Simulation summary

ordered Mg2Ta0.5Nb0.5N3 (No. 5)
functional: r2SCAN meta-GGA
remark: doubtful: the cell and its end members may not have kept one structure
mixing energy relative to Mg2TaN3 and Mg2NbN3 in the C2/m structure: 0.268 meV/atom